Calculated properties

transition-state theory on rev-vdW-DF2//r2SCAN+rVV10 gives HfCl4 adsorbed on a full inhibitor layer of hexanethiol (bound by HexSH + OH* → C6H13S* + H2O; 4.2 per nm²), less one molecule per cell, on amorphous HfO<sub>2</sub> surface with an OH density of 6.7 nm⁻² (cell footprint 1.19 nm²) (remark: not checked against measurements; one patch of a glass that a learned potential made; with estimated vibrations) an Arrhenius activation energy E<sub>a</sub>,des for desorption of the intact molecule, T = 250 °C of 1.41 eV, a log10 of the rate coefficient for molecular desorption in s⁻¹ at 150 °C of 1.0, a log10 of the rate coefficient for molecular desorption in s⁻¹ at 250 °C of 4.2 and a log10 of the rate coefficient for molecular desorption in s⁻¹ at 350 °C of 6.4.
HSE06-D3(BJ)//r2SCAN+rVV10 with a CCSD(T) cluster correction gives the reaction H2Se(g) → SeH* + H* (dissociative adsorption) at the two atoms of one dimer (bare Si and bare Si) on Cl/Si(001)-(2×1), Cl-covered everywhere but the reaction site (cell cross-section 2.36 nm² parallel to the surface) (remark: not checked against measurements) an adsorption energy before reaction (negative if bound) of -1.19 eV and a product energy referenced to the separated reactants of -2.92 eV.
r2SCAN-D4/SMD//B3LYP-D4 with no outer waters predicts that the aqueous half-reaction [Ni(OH)(H2O)5]²⁺ + H⁺ + e⁻ ⇌ [Ni(H2O)6]²⁺ (remark: the same calculation in ωB97M-V/SMD missed its lab check; the method's mean absolute error on like measurements is 0.26 V; a ligand is largely a radical, so the oxidation state is only formal) has an E⁰ vs. standard hydrogen electrode of 2.30 V.
rev-vdW-DF2 gives the reaction Rh(acac)3* → Rh(CH3C(O)CHC(CH2)O)(acac)2* + H* on Rh(111) precovered with 23.5 B per nm² (1.57 nm² cell, acac: acetylacetonate) (remark: this method puts whole depositions too far uphill; the surface itself rearranges; the layer rearranges into a higher form than its reference, and a lower one may exist; the layer has a lower arrangement that the search missed; the search may have missed a lower arrangement of the layer) a ΔE<sub>r</sub> (each adsorbed species calculated separately) of -3.03 eV.
CCSD(T) with measured sublimation enthalpies predicts that the net ALD reaction MoF<sub>5</sub>(g) + 5/4 CH<sub>3</sub>OH(g) → Mo(s) + 5 HF(g) + 5/4 CO(g) has an enthalpy of reaction at 298 K of 0.08 eV.
r2SCAN-D4//ωB97X-D3(BJ) predicts that the gas-phase dissociative ionization e⁻ + Mo(iPr)F5 → Mo(iPr)F4 + F⁺ + 2 e⁻ (remark: not checked against measurements) has a reaction threshold energy from thermochemistry at 0 K of 21.30 eV.
r2SCAN predicts that a Zn atom (neighbours O at 1.95, 2.03 and 2.09 Å; H at 1.53 Å; nearest metal Zn at 2.96 Å; 1.53 Å from the defect) at an O vacancy holding one H (charge -1; as H on metal; the missing O was bonded to 2 In and 1 Zn; nearest metals In at 1.6 Å, In at 1.8 Å, Zn at 2.2 Å, Zn at 2.6 Å and In at 3.4 Å) in a-InGaZnO<sub>4</sub> at a low density of 5.24 g/cm³ (remark: such values missed their lab check; a learned potential made the glass; metals trap two of the electrons, and in HSE06 such forms are almost never as stable as charge +1) has a ⁶⁷Zn quadrupole coupling constant (C_Q) of -33.2 MHz and a quadrupole asymmetry parameter η of 0.62.
PBEsol on r2SCAN geometries gives Ti on Ru's site at the antiphase boundary on (112) in ruthenium monoaluminide (RuAl) (Pm-3m) (1/2[11-1] translation, with the structure then moved off ideal parallel to the fault plane) (remark: not checked against measurements) an E<sub>seg</sub> at the site nearest the fault plane, negative for binding of -1.124 eV.
transition-state theory on HSE06-D3(BJ)//r2SCAN+rVV10 predicts that the reaction SbH3(g) → SbH2* + H* (dissociative adsorption) at the two atoms of one dimer (bare Ge and bare Ge) on H/Ge(001)-(2×1), H-covered everywhere but the reaction site (cell cross-section 2.56 nm² parallel to the surface) (remark: r2SCAN+rVV10 missed its lab check on barriers) has a log10(rate/s⁻¹) per free site from the gas at 1 Torr, 300 °C of 4.6, a log10(rate/s⁻¹) per free site from the gas at 1 Torr, 400 °C of 4.2, a log10(rate/s⁻¹) per free site from the gas at 1 Torr, 500 °C of 3.9, a base-10 logarithm of the rate constant (s⁻¹) at 300 °C, with the adsorbed state as the initial state of 7.1, a base-10 logarithm of the rate constant (s⁻¹) at 400 °C, with the adsorbed state as the initial state of 7.8 and a base-10 logarithm of the rate constant (s⁻¹) at 500 °C, with the adsorbed state as the initial state of 8.4.
HSE06 ΔSCF on r2SCAN geometries predicts that an O atom (neighbours Ga at 1.84 Å (which has 5 O), Zn at 1.97 Å (5 O), In at 2.17 Å (6 O), In at 2.20 Å (4 O); 3.68 Å from the defect) at an O vacancy holding one H (charge -1; as H on metal; the missing O was bonded to 3 In; nearest metals In at 1.8 Å, In at 1.9 Å, In at 2.1 Å, Ga at 3.5 Å and In at 3.7 Å) in amorphous phase of In-Ga-Zn-O with 3:1:1 cation stoichiometry (remark: not checked against measurements; a learned potential made the glass; it may ionize in a larger cell; metals trap two of the electrons, and in HSE06 such forms are almost never as stable as charge +1; without the cell's charged background, about 0.2 eV higher per unit of positive charge) has an O 1s BE shift vs. mean O BE of the defect-free film of -0.14 eV.
rev-vdW-DF2 on r2SCAN+rVV10 geometries predicts that lone V atom on a substrate-free h-BN monolayer with a four-atom hole left by taking out one N and its three nearest neighbours (remark: the same calculation in r2SCAN+rVV10 missed its lab check) has a binding energy at the global-minimum site with respect to the free atom, positive if bound of 9.34 eV and an energy at the most stable site relative to an adatom on the pristine sheet of -8.57 eV.
ωB97X-D3(BJ) gives the Rh(CH<sub>2</sub>CHCH<sub>2</sub>)(CO)<sub>2</sub> + BH<sub>3</sub> → RhH(CO)<sub>2</sub> + BH<sub>2</sub>CH<sub>2</sub>CHCH<sub>2</sub> TS (ligand exchange, gas phase) (S = 0 pathway, step 1 of 2) a separation of the boron and carbon atoms between which the reaction forms a bond of 2.96 Å and a Mayer bond order of the new B–C bond made by the reaction of 0.04.
harmonic transition-state theory on r2SCAN+rVV10//rev-vdW-DF2 gives the reaction CH2CHCHCH2O* → CH2CHCHCHO* + H* on Ru(0001) (remark: the same calculation in rev-vdW-DF2 missed its lab check on barriers) a decadic logarithm of the forward rate coefficient in s⁻¹ at 200 °C of 9.7, a decadic logarithm of the forward rate coefficient in s⁻¹ at 300 °C of 10.3, a decadic logarithm of the forward rate coefficient in s⁻¹ at 400 °C of 10.8 and a log10 of the reverse rate coefficient in s⁻¹ per surface site at 300 °C, for unit coverages of the reacting species of 3.8.
dielectric-dependent range-separated hybrid r2SCAN gives Ru substituting for Hf in free-standing monolayer 1T-HfS<sub>2</sub> (remark: the defect holds the carrier little better than the perfect sheet does; an unsure charge correction; such values missed their lab check) a transition level ε(1+/2+) measured from the VBM of -0.15 eV, a transition level ε(1+/2+) measured down from the CBM of 3.21 eV and an absolute (+2/+1) transition level (vacuum level = 0) of -7.65 eV.
r2SCAN + T-matrix and Boltzmann transport predicts that Y at the Al position (Y<sub>Al</sub>) in alpha-aluminum(III) oxide (R-3c) (uncharged defects at 1E20/cm3, mean over crystal directions) (remark: this method missed its lab check) has a lattice thermal conductivity at room temperature with defect scattering from the mass difference only of 32.3 W/(m K) and a phonon thermal conductivity at room temperature with defect-induced force-constant changes but no mass difference of 31.4 W/(m K).
transition-state theory on HSE06-D3(BJ)//r2SCAN+rVV10 gives the reaction O-H* + Hf(NO3)4 → O-Hf(NO3)3* + HNO3 at a full inhibitor layer of (dimethylamino)trimethylsilane (bound by SiMe3(NMe2) + H* → SiC3H9* + C2H7N; 2.8 per nm²) on amorphous SiO<sub>2</sub> surface with an OH density of 4.1 nm⁻² (1.45 nm² periodic slab, gas held at 10 Pa) (remark: not checked against measurements; one patch of a glass that a learned potential made; the slab has a lower form; with estimated vibrations) a log10 of net reaction events per site per second at 150 °C, disregarding competing reactions of -24.6, a log10 of net reaction events per site per second at 250 °C, disregarding competing reactions of -20.4 and a log10 of net reaction events per site per second at 350 °C, disregarding competing reactions of -17.5.